First-principles data

Compound	Symmetry	System	measured	Theory	Remark	Result
rhombohedral Bi6AgPt	R-3	neutral Pt on the Ag site, 32 atoms per supercell	-	r²SCAN	doubtful	near-Fermi-level density of states (DOS, window half-width ≈ 0.4 eV) 0.445 states/eV per atom
tetragonal NiLaSiN	P4/nmm	C replacing N, 1-in-8 replacement	-	HSE	-	near-Fermi-level density of states (DOS, window half-width ≈ 0.4 eV) 0.342 states/eV per atom
tetragonal BiZr2Sc2As	I4mm	-	-	mBEEF	-	near-Fermi-level density of states (DOS, window half-width ≈ 0.4 eV) 0.836 states/eV per atom
ZrCo2BSi	I4mm	C substituting for B, 1 in 5	-	HISS	-	near-Fermi-level density of states (DOS, window half-width ≈ 0.4 eV) 0.255 states/eV per atom
NbNi7	P-6m2	neutral Nb-on-Ni antisite (site 3 of 3), 24-atom cell	-	GGA-PBEsol	doubtful: the average over energy may be far from the value at the Fermi level itself, and can even change the other way	near-Fermi-level density of states (DOS, window half-width ≈ 0.4 eV) 1.083 states/eV per atom
Mg3Au12In	P4/mmm	neutral Au interstitial, 32-atom cell	-	SG4	-	near-Fermi-level density of states (DOS, window half-width ≈ 0.4 eV) 0.296 states/eV per atom
GeSi3C	R3m	-	-	DFT-LDA	-	near-Fermi-level density of states (DOS, window half-width ≈ 0.4 eV) 0.120 states/eV per atom
Sc2HfGa5	I4mm	neutral Sc vacancy, 64-atom cell	-	HSE	-	near-Fermi-level density of states (DOS, window half-width ≈ 0.4 eV) 0.350 states/eV per atom
triclinic Sn3CuSr3	P-1	Ba replacing Sr (14-fold site), 1-in-12 replacement	-	GGA-PBEsol	-	near-Fermi-level density of states (DOS, window half-width ≈ 0.4 eV) 0.387 states/eV per atom
tetragonal FeYC	P4_2/mmc	Sr replacing Y, 1-in-8 replacement	-	r²SCAN	-	near-Fermi-level density of states (DOS, window half-width ≈ 0.4 eV) 0.624 states/eV per atom; DOS spin polarization near EF -42.42 %; maximum local spin moment 2.060 Bohr magnetons
orthorhombic AgTi7C8	Fmmm	closely spaced dopants	-	GGA-PBEsol	-	near-Fermi-level density of states (DOS, window half-width ≈ 0.4 eV) 0.280 states/eV per atom; pair interaction energy (negative = attractive) -0.105 eV
monoclinic Al2AuZr2	C2/m	Pd replacing Au, 25% Pd doping	-	r²SCAN	-	near-Fermi-level density of states (DOS, window half-width ≈ 0.4 eV) 0.598 states/eV per atom
orthorhombic MoTi3Si4	Cmc2_1	-	-	GGA-PBEsol	-	near-Fermi-level density of states (DOS, window half-width ≈ 0.4 eV) 0.589 states/eV per atom; polycrystalline shear modulus in the Voigt-Reuss-Hill approximation 102.2 GPa; Young's modulus (Voigt–Reuss–Hill average) 256.2 GPa; νH 0.254; longitudinal wave velocity of the polycrystalline aggregate 7.782 km s⁻¹; polycrystalline transverse sound velocity 4.468 km s⁻¹
tetragonal nickel aluminum oxide	I4_1/amd	Zr replacing Ni, 1-in-4 replacement	-	GGA-PBEsol	-	near-Fermi-level density of states (DOS, window half-width ≈ 0.4 eV) 0.311 states/eV per atom; DOS spin polarization near EF -99.57 %; total magnetic moment per cell 4 Bohr magnetons; maximum local spin moment 1.225 Bohr magnetons
monoclinic Nb2ZrSnS8	P2/m	neutral Nb interstitial, 24 atoms per supercell	-	optB86b-vdW	-	near-Fermi-level density of states (DOS, window half-width ≈ 0.4 eV) 0.492 states/eV per atom
TaW2Mo5	I4/mmm	neutral W-on-Ta antisite, 32-atom cell	-	GGA-PBEsol	-	near-Fermi-level density of states (DOS, window half-width ≈ 0.4 eV) 0.515 states/eV per atom
trigonal V5Ba5O14	P-3m1	N replacing O (2-fold site), 1-in-14 replacement	-	r²SCAN	-	near-Fermi-level density of states (DOS, window half-width ≈ 0.4 eV) 0.237 states/eV per atom; DOS spin polarization near EF 97.80 %; total magnetic moment per cell 6 Bohr magnetons; maximum local spin moment 1.766 Bohr magnetons
hexagonal Ni12Ca2P7	P-6	Mg replacing Ca (15-fold site), 1-in-4 replacement	-	rVV10	-	near-Fermi-level density of states (DOS, window half-width ≈ 0.4 eV) 0.547 states/eV per atom
hexagonal GaZr4C2P	P-6m2	Zn replacing Ga, 1-in-4 replacement	-	r²SCAN	-	near-Fermi-level density of states (DOS, window half-width ≈ 0.4 eV) 0.392 states/eV per atom
orthorhombic AlPtRuMo5	Pmm2	Pd replacing Pt, 1-in-4 replacement	-	HSE	-	near-Fermi-level density of states (DOS, window half-width ≈ 0.4 eV) 0.450 states/eV per atom
cubic RhMn	Pm-3m	-	RhMn (tetragonal CuAu (L1_0) type, P4/mmm): ordered moment 2.3 μB (for Mn, 77 K, neutron diffraction)	GGA-PBEsol	-	near-Fermi-level density of states (DOS, window half-width ≈ 0.4 eV) 0.772 states/eV per atom; DOS spin polarization near EF 71.36 %; maximum local spin moment 3.428 Bohr magnetons
cubic Rh2CoGaV12	Fm-3	-	-	BLYP	-	near-Fermi-level density of states (DOS, window half-width ≈ 0.4 eV) 1.165 states/eV per atom
monoclinic Zr2Al4C5	C2/m	Pb replacing Al (site 1 of 2), 1-in-12 replacement	-	r²SCAN	-	near-Fermi-level density of states (DOS, window half-width ≈ 0.4 eV) 0.103 states/eV per atom
rhombohedral InIr8La3	R3m	Sn replacing In, 1-in-4 replacement	-	r²SCAN	-	near-Fermi-level density of states (DOS, window half-width ≈ 0.4 eV) 0.849 states/eV per atom